Computed values

formula; symmetry; system; theory; result
ScNbPb4; I422; -; LDA+SOC; calculated band-gap energy 0.00 eV
C₃Nb₄Si MAX phase; -; +3.6% shear strain between [0001] and [1-100]; PBEsol; "average distance from each atom to its closest neighbor 2.227 angstrom; shortest bond length from C to its first coordination sphere 2.141 angstrom; maximum first-shell bond length around carbon 2.279 angstrom"